1. Cu3PtSn4 [P2/m]: DFT-LDA average DOS within approximately ±0.4 eV of the Fermi level 0.371 states/eV per atom
2. Li2Si [R-3m], (11-20) surface, 8.6 Å film: r2SCAN meta-GGA (remark: doubtful: it includes the strain energy of another functional's geometry) surface energy 0.6 J/m²
3. O3PbSn2 [Pmmn], atomically thin sheet, 1L nanosheet: DFT-LDA ionization potential 5.1 eV
4. AlAu4 [R-3m]: DFT (PBEsol) lattice parameter a 2.965 Å, lattice parameter c 32.94 Å, crystallographic density Dx 16.19 g/cm³, nearest-neighbor distance averaged over all atoms 2.724 Å, separation of the closest pair of atoms 2.625 Å [experimental value: AlAu4 (cubic, P4132): density = 16.2 g/cm³]